DFT results

CoCu$_2$S$_4$Sn (I-42m)
functional: Boltzmann equation in r2SCAN
proportion of κ$_L$ due to wave-like phonon tunnelling at 300 K (Boltzmann equation, r2SCAN): 1.00 %
average frequency-normalised phonon broadening at 300 K at the r2SCAN level: 1.7 %

NiRu$_3$ (0001) (P6$_3$/mmc), no spin
functional: DFT (r2SCAN)
workfunction: 5.13 eV